Simulation summary

r2SCAN+rVV10 with HSE06 band edges gives TiN(001) on top of ThO₂(111) an n-type Schottky barrier of 1.64 eV.

r2SCAN with HSE06 band edges predicts that a film of Yb on CdS(101̄0) (remark: this method failed a lab check: a barrier's change between two contacts on one III–V crystal; this method failed a lab check: a barrier's change between two nitrides or other such compounds on Si or Ge) has an n-type Schottky barrier of -0.243 eV and a p-type Schottky barrier of 2.41 eV.

r2SCAN+rVV10 with HSE06 band edges gives a monoclinic Nb₂Se(100) contact on orthorhombic Ag₂GeO₃(001) (remark: this method failed a lab check: a barrier's change between two metals on one substrate) an n-type Schottky barrier of -0.136 eV and a p-type Schottky barrier of 1.37 eV.

r2SCAN+rVV10 with HSE06 band edges predicts that a cubic Ac(100) contact on trigonal MgBe₂N₂(101̄1) (remark: this method failed a lab check: a barrier's change between two metals on one substrate) has an n-type Schottky barrier of 2.73 eV and a p-type Schottky barrier of 2.69 eV.

r2SCAN+rVV10 with HSE06 band edges gives the Pt(111)/single-layer α-In₂Se₃ (tetrahedral In down) contact (remark: this method failed a lab check: a barrier's change between two contacts, against spectra) an n-type Schottky barrier of 0.644 eV and a p-type Schottky barrier of 0.893 eV.

r2SCAN+rVV10 with HSE06 band edges gives a hexagonal VB₂(101̄1) contact on hexagonal BeO(101̄0) (remark: this method failed a lab check: a barrier's change between two metals on one substrate) an n-type Schottky barrier of 4.95 eV and a p-type Schottky barrier of 4.65 eV.

r2SCAN+rVV10 with HSE06 band edges gives an orthorhombic Ag₃Sn(100) contact on orthorhombic AlGaN₂(010) [wurtzite (10-10)] (remark: this method failed a lab check: a barrier's change between two metals on one substrate) an n-type Schottky barrier of 2.14 eV and a p-type Schottky barrier of 2.25 eV.

r2SCAN+rVV10 with HSE06 band edges predicts that P63/mcm Y5Ge3(0001) on F-43m InAs(111)A (remark: this method failed a lab check: a barrier's change between two metals on one substrate) has an n-type Schottky barrier of -0.311 eV and a p-type Schottky barrier of 0.602 eV.